Computed values

r²SCAN+rVV10//rev-vdW-DF2 run on Ni(CO)4* → Ni(CO)3* + CO* on CH3-precovered (5.3 nm⁻²) Al/Ni-terminated NiAl(110), simulation cell of 0.94 nm² in the surface plane (remark: the same calculation in rev-vdW-DF2 missed its lab check on clean surfaces' barriers) finished: forward barrier Ea,fwd, referenced to the adsorbed reactant = 0.19 eV
r²SCAN+rVV10//rev-vdW-DF2 run on the reaction RhCl3* → RhCl2* + Cl* on Rh(111) precovered with 9.9 O per nm², 1.01 nm² cell (remark: the same calculation in rev-vdW-DF2 missed its lab check on clean surfaces' barriers; the layer rearranges into a higher form than its reference, and a lower one may exist; the search may have missed a lower arrangement of the layer; the slab's lower magnetic state isn't used) finished: forward barrier Ea,fwd, referenced to the adsorbed reactant = 0.66 eV, Ea,rev (from separately adsorbed products) = 0.42 eV, apparent activation barrier, referenced to the gas-phase reactant = -2.11 eV
rev-vdW-DF2 run on HCHO* → HCO* + H* step on the (111) facet of Ir precovered with 1.9 hfac per nm², 1.61 nm² cell, hfac: hexafluoroacetylacetonate (remark: this method missed its lab check on clean surfaces' barriers; the saddle is mainly another motion than the bond's breaking) finished: forward barrier Ea,fwd, referenced to the adsorbed reactant = 0.27 eV, Ea,rev (from separately adsorbed products) = 0.82 eV
rev-vdW-DF2 run on the reaction Rh(CH2CHCH2)(CH2CHCH)* → Rh(CH2CHCH2)* + CH2CHCH* on Al/Rh-terminated RhAl(110) precovered with 3.0 I per nm², 1.01 nm² cell (remark: this method missed its lab check on clean surfaces' barriers; the barrier may be too high, as the path starts above the reactants' lowest state; the saddle has no imaginary mode on a rigid slab; the barrier may be too low, as DFT didn't follow the whole path) finished: forward barrier Ea,fwd, referenced to the adsorbed reactant = 1.50 eV, Ea,rev (from separately adsorbed products) = 1.33 eV
r²SCAN+rVV10//rev-vdW-DF2 run on reaction Ni(EtCp)2* → Ni(cyclo[C(CHCH3)CHCHCHCH])(EtCp)* + H* on Ni/Si-terminated NiSi(111) precovered with 1.3 (EtCp) per nm², simulation cell of 1.54 nm² in the surface plane (remark: the same calculation in rev-vdW-DF2 missed its lab check on clean surfaces' barriers) finished: forward barrier Ea,fwd, referenced to the adsorbed reactant = 0.90 eV, Ea,rev (from separately adsorbed products) = 2.09 eV
rev-vdW-DF2 run on the reaction Mo(N(CH3)2)4* → Mo(CH3NCH2)(N(CH3)2)3* + H* on Mo(110) precovered with 14.3 Al per nm², 1.75 nm² cell (remark: this method missed its lab check on clean surfaces' barriers; the barrier may be too high, as the path starts above the reactants' lowest state) finished: forward barrier Ea,fwd, referenced to the adsorbed reactant = 0.89 eV, apparent activation barrier, referenced to the gas-phase reactant = -0.13 eV
r²SCAN+rVV10//rev-vdW-DF2 run on reaction ZrCp2Cl2* → ZrCpCl2* + (Cp)* on Al-terminated D023-ZrAl3(110) (remark: the same calculation in rev-vdW-DF2 missed its lab check; DFT didn't follow the whole path) finished: forward barrier Ea,fwd, referenced to the adsorbed reactant = 1.30 eV, apparent activation barrier, referenced to the gas-phase reactant = 0.26 eV
RPBE//rev-vdW-DF2 run on AlH(CH3)2* → AlH(CH3)* + CH3* on acac-precovered (2.5 nm⁻²) Al/Sc-terminated Al3Sc(111), 2.03 nm² cell, acac: acetylacetonate finished: forward barrier Ea,fwd, referenced to the adsorbed reactant = 0.40 eV, Ea,rev (from separately adsorbed products) = 0.47 eV, apparent activation barrier, referenced to the gas-phase reactant = -0.25 eV
r²SCAN+rVV10//rev-vdW-DF2 run on elementary step CH3C(CH)CH2* → CH3CCH2* + CH* over Al/Cu-terminated η2-CuAl(001) with lattice axes ordered b < c < a (remark: the same calculation in rev-vdW-DF2 missed its lab check) finished: forward barrier Ea,fwd, referenced to the adsorbed reactant = 2.34 eV
r²SCAN+rVV10//rev-vdW-DF2 run on elementary step Si3H8* → SiH3SiH2SiH2* + H* on Mo3Si(110) (Si termination) with N(CH3)2 pre-adsorbed at 3.7 per nm², simulation cell of 1.35 nm² in the surface plane (remark: the same calculation in rev-vdW-DF2 missed its lab check on clean surfaces' barriers; the layer rearranges into a higher form than its reference, and a lower one may exist; an adsorbate has partly split; the search may have missed a lower arrangement of the layer) finished: forward barrier Ea,fwd, referenced to the adsorbed reactant = 0.24 eV
r²SCAN+rVV10//rev-vdW-DF2 run on splitting of Al(CH3)F* into co-products AlF* and CH3* on the (111) face of platinum (remark: the same calculation in rev-vdW-DF2 missed its lab check; a bond is so stretched that an adsorbate may be little more than its pieces) finished: forward barrier Ea,fwd, referenced to the adsorbed reactant = 0.01 eV
r²SCAN+rVV10//rev-vdW-DF2 run on reaction Ti(CH3CH(CH3)O)4* → Ti(CH3CH(CH3)O)3(CH3C(CH3)O)* + H* on Si-terminated C54-TiSi2(111) precovered with 3.3 N(CH3)2 per nm², simulation cell of 1.82 nm² in the surface plane (remark: the same calculation in rev-vdW-DF2 missed its lab check on clean surfaces' barriers) finished: forward barrier Ea,fwd, referenced to the adsorbed reactant = 1.80 eV, apparent activation barrier, referenced to the gas-phase reactant = 0.91 eV
optB88-vdW//rev-vdW-DF2 run on the reaction SiH2OH* → SiH2* + OH* on Si-terminated Mo5Si3(110) (remark: the same calculation in rev-vdW-DF2 missed its lab check) finished: forward barrier Ea,fwd, referenced to the adsorbed reactant = 0.85 eV
optB88-vdW//rev-vdW-DF2 run on reaction SiH2Cl2* → SiH2Cl* + Cl* on Si-terminated CoSi2(111) precovered with 0.7 iPr-dad per nm², 1.49 nm² cell, iPr-dad: 1,4-diisopropyl-1,4-diazabutadiene (remark: the same calculation in rev-vdW-DF2 missed its lab check on clean surfaces' barriers) finished: forward barrier Ea,fwd, referenced to the adsorbed reactant = 0.68 eV, Ea,rev (from separately adsorbed products) = 1.46 eV, apparent activation barrier, referenced to the gas-phase reactant = 0.12 eV
RPBE//rev-vdW-DF2 run on the reaction Al(C2H5)3* → Al(C2H5)2* + C2H5* on Al-terminated Al3Ti(110) precovered with 2.9 N(CH3)2 per nm², 1.4 nm² cell (remark: it may split as it lands; the reactant is unbound in this method, so this means little) finished: forward barrier Ea,fwd, referenced to the adsorbed reactant = 0.73 eV
optB88-vdW//rev-vdW-DF2 run on the reaction Al(Me-amd)(CH3)* → Al(CH3)* + Me-amd* on Al/Ru-terminated RuAl(110), Me-amd: N,N'-dimethylacetamidinate (remark: the same calculation in rev-vdW-DF2 missed its lab check) finished: forward barrier Ea,fwd, referenced to the adsorbed reactant = 0.35 eV
rev-vdW-DF2 run on Cl loss from adsorbed SiH2Cl2 to give SiH2Cl* and Cl* on the Co/Si termination of CoSi(100) after preadsorption of 3.4 CO/nm², simulation cell of 1.17 nm² in the surface plane (remark: this method missed its lab check on clean surfaces' barriers; the barrier may be too high, as the path starts above the reactants' lowest state) finished: forward barrier Ea,fwd, referenced to the adsorbed reactant = 0.65 eV, Ea,rev (from separately adsorbed products) = 0.90 eV, apparent activation barrier, referenced to the gas-phase reactant = -1.11 eV
optB88-vdW//rev-vdW-DF2 run on reaction Ti(CH3CH(CH2)CH3)CpCl2* → TiCpCl2* + CH3CH(CH2)CH3* on Al-terminated γ-TiAl(110) (remark: the same calculation in rev-vdW-DF2 missed its lab check; a lower path, on which other bonds change too, may exist) finished: forward barrier Ea,fwd, referenced to the adsorbed reactant = 0.78 eV
RPBE//rev-vdW-DF2 run on the reaction SiHCl3* → SiCl3* + H* on Si-terminated TaSi2(10-12) precovered with 7.9 CH3O per nm², 1.53 nm² cell (remark: the surface itself rearranges; the layer rearranges into a lower form than its reference; an adsorbed state may be short-lived; the layer has a lower arrangement that the search missed; counts from the reactant's rearranged layer; the search may have missed a lower arrangement of the layer; may include a further rebuilding of the surface; the barrier may be too low, as DFT didn't follow the whole path; the reactant is unbound in this method, so this means little) finished: forward barrier Ea,fwd, referenced to the adsorbed reactant = 1.03 eV
rev-vdW-DF2 run on elementary step N2O* ⟶ N2* + O* on a Ru(0001) surface precovered with 4-isopropyltoluene at 0.6 nm⁻², 1.59 nm² cell, cymene: p-cymene (remark: this method missed its lab check on clean surfaces' barriers) finished: forward barrier Ea,fwd, referenced to the adsorbed reactant = 0.12 eV, Ea,rev (from separately adsorbed products) = 2.95 eV
RPBE//rev-vdW-DF2 run on CH2CCH(a) → CH2CC(a) + H(a) on the Al-terminated (10-11) face of Ni2Al3 finished: forward barrier Ea,fwd, referenced to the adsorbed reactant = 1.62 eV
r²SCAN+rVV10//rev-vdW-DF2 run on elementary step cyclo-CH(O)CHCHCHCH* → (Cp)* + O* over Cu(111) (remark: the same calculation in rev-vdW-DF2 missed its lab check) finished: forward barrier Ea,fwd, referenced to the adsorbed reactant = 0.52 eV
optB88-vdW//rev-vdW-DF2 run on Hf(NH3)F3(a) → Hf(NH2)F3(a) + H(a) on HfN(100)-Hf/N (remark: the same calculation in rev-vdW-DF2 missed its lab check; the barrier may be too low, as DFT didn't follow the whole path) finished: forward barrier Ea,fwd, referenced to the adsorbed reactant = 0.11 eV
RPBE//rev-vdW-DF2 run on dissociation of adsorbed IrF6 into adsorbed IrF5 and F on Al/Ir-terminated IrAl(110) at a preadsorbed Ir coverage of 15.6 nm⁻², simulation cell of 1.02 nm² in the surface plane (remark: DFT didn't follow the whole path) finished: forward barrier Ea,fwd, referenced to the adsorbed reactant = 0.94 eV, apparent activation barrier, referenced to the gas-phase reactant = -0.55 eV, ETS(covered) − ETS(clean), both relative to the gas phase = 2.04 eV